DFT results

crystal  case  functional  remark  result
aqueous cleavage of the Si-O bond of Si(OSiH3)2(O⁻)-OSiH3 (a cluster model of SiO2 in an alkali) by HF with H3O⁺  3 extra explicit H2O, [preassociated etchant] = 1 M, associative mechanism  B3LYP-D4/C-PCM  this method missed its lab check  Gibbs energy rise at 25 °C (between the two points that set ωB97M-V's barrier) 58.8 kJ/mol
SiBr2CH3(ads) → SiBrCH3(ads) + Br(ads) on C54-TiSi2(131) (Si/Ti termination, a < b < c)  -  rev-vdW-DF2  -  Si-Br distance in the transition state (breaking bond) 2.89 Å; magnitude of the transition state's imaginary frequency (rigid slab) 72 cm-1; net Bader charge on the adsorbate in the transition state -0.82 e; zero-point correction to the forward barrier -0.01 eV